r2SCAN+U run on monoclinic MgCoPdO3 [P21/m, No. 11] finished: V/N = 10.2 Å³/atom
r2SCAN+U run on monoclinic FrFe2Cl7 [P2/c, No. 13] finished: V/N = 27.4 Å³/atom
DFT (r2SCAN) run on hexagonal W3C2 [P63/mcm, No. 193] finished: V/N = 11.7 Å³/atom
DFT (r2SCAN) run on monoclinic Yb2MoN4 [P21/c, No. 14] finished: V/N = 13.5 Å³/atom